Simulation summary

Within PBEsol+SOC, Hf2ZrNbO8 (Pmm2) (-1.2% biaxial strain in the (010) plane) (remark: doubtful) is found to have a N(E) within ~0.4 eV of EF of 0.245 states/eV per atom.
Within DFT (PBE), Al2TaNbN4O2 (#1) (ε_[100] = -0.8%, uniaxial) is found to have a lattice parameter a of 5.408 Å, a b lattice parameter of 5.845 Å, a lattice parameter c of 5.854 Å, a D_calc of 4.186 g/cm3, an average nearest-neighbor distance ⟨dNN⟩ of 1.836 Å and a distance from nitrogen to the closest atom in its first coordination shell of 1.864 Å.
GeSc2Se2Te2 (#119) (+1% equibiaxial strain in (001)) was studied in DFT (PBEsol), where its theoretical bandgap energy equals 0.28 eV.
WRuN2 (#156) was studied in DFT (PBE), where its N(E) within ~0.2 eV of EF equals 0.572 states/eV per atom.
Within DFT (PBEsol), Ba2TiSnO6 (#123) (remark: doubtful) is found to have a hole effective mass (harmonic mean over directions) of 1.082 mₑ.
Within PET-OMAD-S (machine-learned potential), Ta5RuN6 (#146) (at p = 6 GPa) is found to have a cell volume per atom of 12.6 Å3/atom.
Within DFT (PBEsol), NaNbSe2 (P63/mmc) (-2.4% biaxial strain in the (0001) plane) (remark: without LO-TO splitting) is found to have a highest-frequency Γ mode without LO–TO splitting of 325 cm^-1.
Within DFT (PBEsol), a sheet of MoSe2 (in-plane uniaxial ε = +2.4%, ⊥ shortest lattice translation) is found to have an E_vac − E_CBM of 3.93 eV.
LuCuPI (P3m1) was studied in HSE06 hybrid DFT, where its theoretical bandgap energy equals 2.37 eV.
Within HSE06@PBE, KAu3S2 (#12) (ε_biax = -2.25% in the (001) plane, all other strains zero) is found to have a theoretical minimum direct band gap of 2.020 eV.
SrGa2ZrO6 (#155) was studied in DFT (PBEsol), where its theoretical bandgap energy equals 3.18 eV.
W4SSe7 (P3m1) (+2.4% uniaxial strain along [1-100]) was studied in PBE+D3(BJ), where its cell volume per atom equals 19.9 Å3/atom.